DFT results

clean Ru(0001) vs. SiOCH modelled as methylated a-SiO2 with 2.8 Si-CH3/nm² and 1.4 OH/nm², initial uptake of (1-ethyl-1,4-cyclohexadiene)(ethylbenzene)ruthenium after the inhibitor acetylacetone (enol) (100 Pa; a full layer wherever it stays), at 10 Pa precursor by transition-state theory on r²SCAN+rVV10 (no better than guessing on published processes) (remark: this method missed its lab check on sticking probabilities; first steps on ideal surfaces, not a film's selectivity; one patch of a glass that a learned potential made; the limits are for a further step that takes 1 s or no time; the slab may have a lower form; this approach missed its lab check on selectivity; uptake on Ru(0001) is rough; uptake on SiOCH may be too low) => lower limit of log10 of the uptake rate on Ru(0001) over that on SiOCH (150 °C) -11.9, lower limit of log10 of the uptake rate on Ru(0001) over that on SiOCH (250 °C) -9.2, lower limit of log10 of the uptake rate on Ru(0001) over that on SiOCH (350 °C) -7.3, upper limit of log10 of the uptake rate on Ru(0001) over that on SiOCH (150 °C) -9.8, upper limit of log10 of the uptake rate on Ru(0001) over that on SiOCH (250 °C) -5.0, upper limit of log10 of the uptake rate on Ru(0001) over that on SiOCH (350 °C) -2.5
the reaction Rh(acac)3* → Rh(acac)2* + acac* on Rh(111) precovered with 5.1 O per nm², 1.57 nm² cell, acac: acetylacetonate by harmonic transition-state theory on optB88-vdW//rev-vdW-DF2 (remark: the same calculation in rev-vdW-DF2 missed its lab check on clean surfaces' barriers; any barrier to entering the layer is left out; DFT didn't follow the whole path; may be too fast, as any rise to the separated fragments isn't counted) => log10 of the reaction probability per collision from the gas (300 °C, if the layer doesn't block it) -2.9
InGaZnO4 (IGZO) [P2/m], fluorine–magnesium complex (F_i–Mg_Zn), Ga and Zn ordered in rows, charge 0, spin 1/2, about C1 symmetry, nucleus: Ga with 5 O at 1.88 to 2.12 Å, 3.55 Å from the atom with the most spin by DD-PBE0 on HSE06 geometries (remark: a lower, rearranged state exists; the sign means little, as η is near 1) => quadrupole coupling eQVzz/h of ⁶⁹Ga -5.32 MHz
a-Al2O3 with OH coverage of 7.2 nm⁻², C atom (bonded to 3 H and C) of intact adsorbed BuNH2, coverage 0.90 × 10¹⁴ cm⁻² by r²SCAN+rVV10 (remark: one small patch, and a learned potential made the glass; the surface is metastable, as it has a lower form) => bond length C-H 1.09 Å, bond length C-C 1.52 Å, height above the adsorbate-free surface's top heavy atom 0.6 Å
Au (gold) [Fm-3m], Te substituting for Au at an intrinsic stacking fault (ISF) on (111) by r²SCAN (VASP) (remark: this method missed its lab check) => change in the fault energy per 1% of sites (estimated for a dilute random solution) -6.7 mJ/m²
aqueous oxidation of the Si-H bond of Si(NH2)3-H (a cluster model of hydrogen-rich nitride or polysilazane) by H2O2, stepwise oxidation mechanism, 3 additional explicit waters, etchant concentration 1 mol/L by ωB97M-V/SMD//B3LYP-D4 (remark: this method missed its lab check; probably overstates the barrier, as another protonated group would leave first) => Gibbs energy barrier at 25 °C (largest rise from the reactants or any minimum reached first) 65.8 kJ/mol, log10 of the Eyring rate per bond in s⁻¹ (25 °C, 1 mol/L of etchant) 1.3
amorphous InGaZnO_x (In/Ga/Zn molar ratio 5/1/3), Zn atom (with a share of the trapped electrons; neighbours O at 1.97, 1.97 and 2.03 Å; nearest metal In at 2.56 Å; 4.59 Å from the defect) at interstitial H (charge -1; as a hydroxyl; nearest metals Zn at 2.7 Å, In at 2.8 Å, In at 2.8 Å, In at 2.8 Å and Zn at 2.9 Å) by r2SCAN (remark: not checked against measurements; a learned potential made the glass; it may ionize in a larger cell; metals trap two of the electrons, and in HSE06 such forms are almost never as stable as charge +1; includes a lasting rearrangement of the glass; without the cell's charged background, about 0.2 eV higher per unit of positive charge; with the core hole its sign may differ) => initial-state Zn 1s binding-energy shift (relative to its element's mean in the defect-free film) 0.57 eV, initial-state Zn 1s binding-energy shift (relative to the same atom without the defect) 0.74 eV
bare Cu(111) versus amorphous TiO2 with 4.1 OH per nm², initial uptake of Hf(NO3)4 with no inhibitor, precursor at 10 Pa by transition-state theory on optB88-vdW//r²SCAN+rVV10 (no better than guessing on published processes) (remark: r2SCAN+rVV10 missed its lab check on sticking probabilities; first steps on ideal surfaces, not a film's selectivity; one patch of a glass that a learned potential made; this approach missed its lab check on selectivity; uptake on Cu(111) may be too high) => log10 of the uptake rate on Cu(111) over that on TiO2 (150 °C) 0.0, log10 of the uptake rate on Cu(111) over that on TiO2 (250 °C) 0.1, log10 of the uptake rate on Cu(111) over that on TiO2 (350 °C) 0.2
tetragonal Hf0.5Zr0.5O2:Ce (P42/nmc, Ce at 6.25% of cations), -1% biaxial strain relative to the polar phase's (001) plane, lowest-energy orientation for this phase, one Hf15Zr15Ce2O64 SQS cell by r²SCAN+rVV10 (remark: not checked against measurements) => theoretical band gap (counting any defect levels) 2.8 eV
isolated Co atom on pristine W2N(001) (tetragonal, prototype β-Mo2N), with any surface reaction taken into account by r²SCAN+rVV10 (remark: this method missed its lab check; it reacts with the surface, and a lower structure may well be missing; the slab's magnetism may be an artefact; the surface is metastable, as it has a lower form) => binding energy against the free atom (positive if bound) 5.05 eV
Si (silicon) [Fd-3m], stretched along [111], otherwise unconstrained by r2SCAN => shortest Si-Si distance (among the unstrained crystal's neighbours, at the highest stress) 2.38 Å, longest Si-Si distance (among the unstrained crystal's neighbours, at the highest stress) 2.74 Å
gaseous ZnEt(NHMe), name: ethyl(methylamido)zinc by r²SCAN-D4//ωB97X-D3(BJ) (remark: not checked against measurements; the ion is at best metastable) => adiabatic electron affinity -0.26 eV, anion vertical detachment energy 0.53 eV